Relaxed structures from a DFT study of Be on Si's site next to F on C's site in SiC (P63mc); 4H polytype, on the hexagonal site of Si and the quasi-cubic site of C

They can include metastable forms, forms that only their symmetry keeps from distorting, and reference structures, such as a clean host or a free molecule. Many lattices were held, and may come from another functional. Learned potentials proposed many of the starting structures, and made any amorphous part.

A supercell with the defect (1 Be, 79 C, 1 F and 79 Si atoms, net moment 1 μB), relaxed in HSE06:
160
Lattice="-6.1558 10.6622 0 7.6948 -2.6655 -10.0772 -12.3116 -5.3311 0" pbc="T T T"
Si -4.636 -2.682 -10.061
Si -1.532 -2.683 -10.059
C -6.164 -5.326 -8.195
C -3.072 -5.324 -8.196
C -7.698 -2.665 -8.188
C -4.622 -2.668 -8.178
C -1.531 -2.666 -8.178
C 1.541 -2.665 -8.188
C 4.618 -2.664 -8.183
C -9.235 -0.002 -8.189
C -6.161 -0.002 -8.185
C -3.075 -0.001 -8.204
C -0.004 0.003 -8.195
C 3.077 0.001 -8.188
C -10.771 2.672 -8.182
C -7.69 2.667 -8.192
C -4.616 2.671 -8.187
C -1.54 2.663 -8.194
C 1.538 2.667 -8.188
C -6.152 5.332 -8.188
C -3.077 5.333 -8.187
C 0 5.334 -8.182
Si -4.62 -6.192 -7.588
Si -6.162 -3.552 -7.55
Si 0.005 -3.556 -7.553
Si -3.078 -3.548 -7.559
Si -7.692 -0.889 -7.558
Si -4.619 -0.884 -7.563
Si -1.544 -0.885 -7.563
Si 1.538 -0.888 -7.559
Si -9.221 1.772 -7.583
Si -6.149 1.774 -7.566
Si -3.084 1.774 -7.566
Si -0.002 1.778 -7.561
Si 3.077 1.777 -7.556
Si -7.69 4.445 -7.567
Si -4.615 4.44 -7.558
Si -1.543 4.442 -7.558
Si 1.539 4.442 -7.558
Si -3.077 7.108 -7.551
Si -0.006 7.11 -7.562
Si 4.615 -0.887 -7.549
C -7.695 -6.217 -5.66
C -9.236 -3.553 -5.662
C -6.158 -3.554 -5.663
C -3.076 -3.544 -5.665
C -10.774 -0.887 -5.66
C -7.699 -0.886 -5.66
C -4.618 -0.886 -5.664
C -1.54 -0.884 -5.666
C 1.537 -0.887 -5.664
C -9.223 1.779 -5.667
C -6.154 1.778 -5.665
C -3.078 1.777 -5.667
C -0.002 1.778 -5.665
C -7.692 4.448 -5.667
C -4.614 4.446 -5.66
C -1.536 4.447 -5.662
C -10.771 4.478 -5.692
C -6.153 7.11 -5.66
C -3.069 7.112 -5.662
C -12.3 1.79 -5.634
Si -10.751 2.706 -5.259
Si -7.677 2.675 -5.056
Si -9.222 5.353 -5.055
Si -9.232 -5.331 -5.034
Si -6.171 -5.327 -5
Si -7.693 -2.668 -5.036
Si -4.622 -2.663 -5.037
Si -1.534 -2.657 -5.042
Si -12.307 -0.004 -5.03
Si -9.235 -0.01 -5.039
Si -6.156 0 -5.041
Si -3.079 0.002 -5.041
Si 0.001 0.001 -5.04
Si -13.853 2.686 -4.987
Si -4.612 2.668 -5.044
Si -1.54 2.666 -5.041
Si 1.539 2.662 -5.038
Si -6.147 5.337 -5.04
Si -3.074 5.339 -5.032
Si -4.61 7.999 -5.035
F -10.519 3.007 -3.453
C -9.218 -0.027 -3.152
C -7.695 2.662 -3.16
C -4.616 2.661 -3.152
C -1.55 2.65 -3.151
C -9.222 5.362 -3.16
C -7.693 8.008 -3.151
C -9.234 -5.335 -3.148
C -10.776 -2.673 -3.148
C -7.693 -2.673 -3.149
C -4.614 -2.666 -3.148
C -12.341 -0.032 -3.149
C -6.159 0 -3.149
C -3.081 -0.003 -3.15
C -0.002 0 -3.149
C -13.854 2.663 -3.139
C -12.311 5.328 -3.148
C -6.155 5.332 -3.149
C -3.074 5.327 -3.145
C -4.623 7.997 -3.147
Si -10.767 -4.452 -2.522
Si -7.673 -4.459 -2.529
Si -12.325 -1.803 -2.516
Si -9.224 -1.806 -2.517
Si -6.156 -1.784 -2.522
Si -3.083 -1.778 -2.52
Si -13.85 0.924 -2.514
Si -7.695 0.878 -2.513
Si -4.617 0.885 -2.519
Si -1.543 0.88 -2.521
Si -15.372 3.539 -2.526
Si -6.136 3.56 -2.518
Si -3.077 3.555 -2.521
Si -9.082 3.663 -2.496
Si -10.81 6.206 -2.521
Si -7.68 6.247 -2.52
Si -4.608 6.222 -2.522
Si -6.151 8.888 -2.52
Si -10.784 0.66 -2.424
Be -12.623 3.729 -2.388
C -9.246 3.547 -0.658
C -10.771 -4.445 -0.623
C -12.316 -1.787 -0.622
C -9.228 -1.784 -0.623
C -6.155 -1.779 -0.624
C -13.849 0.884 -0.617
C -10.775 0.857 -0.582
C -7.698 0.883 -0.622
C -4.617 0.887 -0.622
C -1.541 0.885 -0.622
C -15.39 3.55 -0.623
C -12.32 3.552 -0.624
C -6.159 3.552 -0.625
C -3.082 3.553 -0.625
C -13.846 6.216 -0.625
C -10.775 6.22 -0.624
C -7.695 6.221 -0.623
C -4.617 6.218 -0.624
C -9.234 8.884 -0.621
C -6.156 8.884 -0.621
Si -10.771 -2.669 -0.008
Si -7.69 -2.678 -0.004
Si -6.154 -0.007 0
Si -3.079 -0.004 0
Si 0 -0.001 -0.007
Si -13.832 2.673 -0.012
Si -10.819 2.67 -0.036
Si -7.696 2.656 -0.005
Si -4.617 2.663 0
Si -1.548 2.662 -0.005
Si -15.383 5.325 -0.013
Si -12.312 5.301 -0.014
Si -9.246 5.341 -0.006
Si -6.155 5.332 -0.001
Si -3.076 5.332 -0.002
Si -10.775 7.991 -0.003
Si -7.696 8 -0.001
Si -4.612 7.996 -0.007
